compound & system & functional & remark & energy relative to the preferred form with site symmetry -3 [eV] & mean Ga nearest-neighbour bond length [Å] & length of the shortest bond to gallium [Å] & length of the longest bond between gallium and its nearest neighbours [Å] & displacement Δr of Ga relative to the host lattice site [Å] \\
\hline
heavily gallium-doped In$_{2}$O$_{3}$ (Ia-3) with 6.25% indium-site substitution (1.9×10²¹ cm⁻³) & periodic array of neutral dopants, site beside 6 O, at the undoped r2SCAN lattice, a competing form, moved to the site beside 6 O, site symmetry 2 & r²SCAN & not checked against measurements & 0.11 & 2.070 & 2.001 & 2.138 & 0.01 \\